With PBEsol ΔSCF on r²SCAN+rVV10 geometries, we obtain for a surface Co atom (bonded to 9 Co, and to Cl and Ta of the adsorbate; 0.1 Å above the adsorbate-free surface's top heavy atom; one of 2 alike) beside intact adsorbed TaCl5 on bare Co(0001) (coverage 1.19 per nm²) (remark: its lab check passed, but had no case like this; about the mean of a spin-split line) a Co 2p3/2 relative binding energy (substrate line set to zero) of -0.13 eV.